Crystal & Symmetry & System & Method & Remark & Result & observed \\
\hline
MgCd$_{3}$Te$_{4}$ & I$\bar{4}$2m, #121 & -1.5% biaxial strain in the (110) plane & HSE06 & - & calculated smallest valence-to-conduction band gap at the same k-point 1.920 eV; m$_{h}$* (harmonic average over directions) 0.291 m_0; strain energy E$_{s}$ 3.445 meV per atom; mean biaxial stress (tension positive) -0.971 GPa & - \\
Ga2B4As3Sb3 & P3m1 & - & GW (G0W0 from HSE06) & - & calculated smallest valence-to-conduction band gap at the same k-point 1.121 eV & - \\
Pb$_{4}$ZnS$_{5}$ & R$\bar{3}$m, #166 & on the lattice of Pb4CdS5 & PBEsol & - & calculated smallest valence-to-conduction band gap at the same k-point 0.306 eV & - \\
silver orthovanadate & P$\bar{4}$3m, #215 & on the lattice of Ag3PO4 & HSE06 & - & calculated smallest valence-to-conduction band gap at the same k-point 2.633 eV & - \\
KLaHf$_{2}$O$_{6}$ & Amm2, #38 & at 7.5 GPa & HSE06@PBE & - & calculated smallest valence-to-conduction band gap at the same k-point 5.501 eV & - \\
K$_{4}$Zn$_{4}$As$_{2}$BiSb & I4mm, #107 & - & HSE06 & - & calculated smallest valence-to-conduction band gap at the same k-point 0.209 eV & - \\
C$_{9}$H$_{6}$FeO$_{8}$ & P$\bar{1}$, #2 & - & r2SCAN0 & - & calculated smallest valence-to-conduction band gap at the same k-point 4.680 eV & - \\
As2S3 & P-1 & +1% uniaxial strain along [010] & sX-LDA & - & calculated smallest valence-to-conduction band gap at the same k-point 2.644 eV & unstrained As2S3 (phase not stated): smallest direct gap 2.9 eV (single crystal, 10 K, strong direct-transition edge, optical absorption) \\
Li$_{2}$ZnTi$_{3}$O$_{8}$ & P2$_{1}$3, #198 & +1.6% biaxial strain in the (001) plane, other dimensions held & r2SCAN & - & calculated smallest valence-to-conduction band gap at the same k-point 3.683 eV & - \\
ZnInPO & Pmc21 & - & HSE06 & doubtful & calculated smallest valence-to-conduction band gap at the same k-point 0.493 eV & - \\
Ge$_{2}$H$_{6}$O$_{2}$S & Cmcm, #63 & - & r2SCAN+D3(BJ) & - & calculated smallest valence-to-conduction band gap at the same k-point 3.519 eV & - \\
Zr2PtS6 & P-31m & +1% biaxial strain in the (0001) plane & M06-2X & - & calculated smallest valence-to-conduction band gap at the same k-point 4.414 eV; median optical transition energy E$_{med}$ 7.807 eV & - \\
Ba₂AsBr & R3̄m, #166 & - & HSE06 & - & calculated smallest valence-to-conduction band gap at the same k-point 1.904 eV; Hill shear modulus 14.64 GPa; Hill Young's modulus E$_{H}$ 36.92 GPa; C$_{11}$ 51.08 GPa; C$_{12}$ 16.11 GPa; C$_{13}$ 16.34 GPa & - \\
PbTi$_{3}$O$_{7}$ & P2$_{1}$/m, #11 & -3% uniaxial strain along [100], other dimensions held & GFN1-xTB (tight binding) & - & calculated smallest valence-to-conduction band gap at the same k-point 1.500 eV & - \\
tellurantimony (antimony telluride) & - & +1.2% shear strain between [11-20] and [1-100] & evGW0@r2SCAN & - & calculated smallest valence-to-conduction band gap at the same k-point 0.344 eV & - \\
CsAgBr$_{2}$ & P4/nmm, #129 & - & r2SCAN & - & calculated smallest valence-to-conduction band gap at the same k-point 2.791 eV & - \\
Zn3InAlSe6 & R3 & +3% biaxial strain in the (0001) plane & r2SCAN & - & calculated smallest valence-to-conduction band gap at the same k-point 1.664 eV & - \\
chalcopyrite copper aluminum diselenide & - & - & GLLB-SC & - & calculated smallest valence-to-conduction band gap at the same k-point 2.560 eV & band gap 2.67 eV (direct) \\
Zn2SiO4 & I-42d & - & MS0 & - & calculated smallest valence-to-conduction band gap at the same k-point 3.320 eV & Zn2SiO4 (willemite, R-3): band gap 5.4 eV \\
Nb4Ir4Ga2BiSb & I-4 & +2.25% shear strain between [110] and [001] & r2SCANh+SOC & - & calculated smallest valence-to-conduction band gap at the same k-point 1.135 eV & - \\
Ga$_{2}$PSb & Pmc2$_{1}$, #26 & on the lattice of Al2PSb & CAM-B3LYP & - & calculated smallest valence-to-conduction band gap at the same k-point 3.292 eV & - \\
Cu$_{2}$HgSiSeS$_{2}$Te & Cm, #8 & - & HISS+SOC & - & calculated smallest valence-to-conduction band gap at the same k-point 1.500 eV & - \\
KZn2F5 & Immm & - & rSCAN & - & calculated smallest valence-to-conduction band gap at the same k-point 5.172 eV & - \\
HfSn$_{4}$S$_{4}$Se$_{6}$ & P3m1, #156 & +2% biaxial strain in the (0001) plane, other dimensions held & GW (G0W0 from PBE) & - & calculated smallest valence-to-conduction band gap at the same k-point 1.621 eV; median optical transition energy E$_{med}$ 5.269 eV & - \\